First-principles data

When Co2NiRuAl4 (space group Pmm2) is calculated with OFR2, the mean density of states in a window of roughly ±0.2 eV centred on E$_F$ is 0.311 states/eV per atom, the spin polarisation in the vicinity of the Fermi level is 25.23 % and the maximum local spin moment is 0.331 μB.

We ran PBEsol on NiIr$_3$Ga$_4$ (space group Im-3m) and found that its mean density of states in a window of roughly ±0.2 eV centred on E$_F$ is 0.561 states/eV per atom.

When ZrSeTe (space group Immm) (at 4.5 gigapascals) is calculated with optB86b-vdW, the mean density of states in a window of roughly ±0.2 eV centred on E$_F$ is 0.831 states/eV per atom.

We ran r2SCAN+rVV10 on NiFe3O6 (space group Cmmm) (remark: not the ground state) and found that its mean density of states in a window of roughly ±0.2 eV centred on E$_F$ is 0.293 states/eV per atom, its spin polarisation in the vicinity of the Fermi level is -98.33 % and its maximum local spin moment is 2.605 μB.

When WTe3 (space group Cmcm) is calculated with rVV10, the mean density of states in a window of roughly ±0.2 eV centred on E$_F$ is 0.445 states/eV per atom.

We ran HSE06 on Co$_2$Ga$_2$Se$_5$ (space group P-3m1) and found that its mean density of states in a window of roughly ±0.2 eV centred on E$_F$ is 0.117 states/eV per atom, its spin polarisation in the vicinity of the Fermi level is 100 % and its maximum local spin moment is 1.418 μB.

We ran TASK on GeSiC$_2$ (space group R3m) (at 1.5 gigapascals) and found that its mean density of states in a window of roughly ±0.2 eV centred on E$_F$ is 0.152 states/eV per atom.

When orthorhombic WMoIr2Co4 (space group Amm2) is calculated with r2SCAN, the mean density of states in a window of roughly ±0.2 eV centred on E$_F$ is 0.487 states/eV per atom, the spin polarisation in the vicinity of the Fermi level is 15.16 % and the maximum local spin moment is 1.275 μB.

When Ni$_3$AuZn (space group C2/c) is calculated with LDA, the mean density of states in a window of roughly ±0.2 eV centred on E$_F$ is 1.243 states/eV per atom.

When Sc3CoCu2 (space group P4/mmm) is calculated with PBEsol, the mean density of states in a window of roughly ±0.2 eV centred on E$_F$ is 0.741 states/eV per atom, the spin polarisation in the vicinity of the Fermi level is -3.01 %, the maximum local spin moment is 0.376 μB, the magnetocrystalline anisotropy energy (MAE, easy axis positive) is 0.002 meV per atom, the volumetric magnetocrystalline anisotropy K$_{mc}$ (positive for easy axis, negative for easy plane) is 0.021 MJ/m³ and the m$_L$ (most magnetic element) is 0.026 μB.

We ran PBEsol+D3 on Ba$_2$AuCuAs$_2$ (space group P-6m2) (at 6 gigapascals) and found that its mean density of states in a window of roughly ±0.2 eV centred on E$_F$ is 0.122 states/eV per atom.

When VSnNbS$_6$ (space group R3) is calculated with optB88-vdW, the mean density of states in a window of roughly ±0.2 eV centred on E$_F$ is 0.543 states/eV per atom, the spin polarisation in the vicinity of the Fermi level is 59.13 % and the maximum local spin moment is 0.835 μB.

When UV$_2$ (space group Fd-3m) ([001] axis strained by +4.5%, remaining dimensions unchanged) is calculated with HISS, the mean density of states in a window of roughly ±0.2 eV centred on E$_F$ is 1.241 states/eV per atom, the energy difference ΔE with respect to the unstrained lattice is 23.46 meV per atom and the uniaxial stress (tension positive) is 9.938 GPa.

We ran r2SCAN on Ru$_2$CoPt$_4$Al (space group P4/mmm) (remark: not the ground state) and found that its mean density of states in a window of roughly ±0.2 eV centred on E$_F$ is 0.792 states/eV per atom, its spin polarisation in the vicinity of the Fermi level is -0.35 % and its maximum local spin moment is 2.267 μB.

When Co$_3$Ga (space group Pm-3m) (biaxially strained by -1% in the (001) plane) is calculated with r2SCAN, the mean density of states in a window of roughly ±0.2 eV centred on E$_F$ is 1.297 states/eV per atom, the Fermi velocity averaged over the Fermi surface is 2.134 10⁵ m/s, the spin polarisation in the vicinity of the Fermi level is -74.21 % and the maximum local spin moment is 1.664 μB.

We ran LDA on PuRu (space group Pm-3m) (ε_[110] = +2.4%, uniaxial) (remark: doubtful) and found that its mean density of states in a window of roughly ±0.2 eV centred on E$_F$ is 2.545 states/eV per atom, its Fermi velocity averaged over the Fermi surface is 1.618 10⁵ m/s, its spin polarisation in the vicinity of the Fermi level is 80.66 % and its maximum local spin moment is 4.413 μB.

We ran LDA (VWN) on CoNi$_2$Ga (space group P4/mmm) (biaxially strained by -3% in the (001) plane, cell otherwise fixed) and found that its mean density of states in a window of roughly ±0.2 eV centred on E$_F$ is 1.191 states/eV per atom, its Fermi velocity averaged over the Fermi surface is 2.071 10⁵ m/s, its spin polarisation in the vicinity of the Fermi level is -51.35 % and its maximum local spin moment is 1.050 μB.

When La$_4$SbP$_2$Te (space group P2/m) (at the lattice parameters of La$_4$SbP$_2$Se) is calculated with optB88-vdW, the mean density of states in a window of roughly ±0.2 eV centred on E$_F$ is 0.334 states/eV per atom.

We ran r2SCAN on nickeline (NiAs) (space group P6$_3$/mmc) (biaxially strained by +2.25% in the (0001) plane, cell otherwise fixed) and found that its mean density of states in a window of roughly ±0.2 eV centred on E$_F$ is 0.564 states/eV per atom, its Fermi velocity averaged over the Fermi surface is 5.524 10⁵ m/s, its energy difference ΔE with respect to the unstrained lattice is 14.40 meV per atom and its mean biaxial stress (tension positive) is 6.916 GPa.

We ran SOGGA on Zn$_3$PrBi$_2$ (space group P-3m1) (biaxially strained by +3.6% in the (0001) plane) and found that its mean density of states in a window of roughly ±0.2 eV centred on E$_F$ is 1.576 states/eV per atom, its spin polarisation in the vicinity of the Fermi level is 78.88 % and its maximum local spin moment is 2.113 μB.

We ran WC on TiIrGa (space group P6$_3$/mmc) and found that its mean density of states in a window of roughly ±0.2 eV centred on E$_F$ is 0.603 states/eV per atom.

We ran rMS-RPBEl on Ru$_2$N (space group I4$_1$/amd) and found that its mean density of states in a window of roughly ±0.2 eV centred on E$_F$ is 1.165 states/eV per atom.

We ran LDA+SOC on ZrNbCr$_2$Ge$_2$ (space group P4mm) and found that its mean density of states in a window of roughly ±0.2 eV centred on E$_F$ is 1.250 states/eV per atom, its maximum local spin moment is 0.259 μB and its maximum absolute site-resolved orbital moment m$_{orb}$ is 0.002 μB.

When Nb$_3$Ni$_2$ (space group P6$_3$/mmc) (+3.38% shear, axes [11-20] and [0001]) is calculated with r2SCAN, the mean density of states in a window of roughly ±0.2 eV centred on E$_F$ is 1.118 states/eV per atom, the energy difference ΔE with respect to the unstrained lattice is 4.320 meV per atom and the shear stress is 2.435 GPa.